Simulation summary

Hf$_{9}$Os$_{7}$Hg$_{2}$Bi$_{2}$ (P4mm) was studied in r²SCAN+rVV10, where its net magnetization equals 0.00 μB per atom.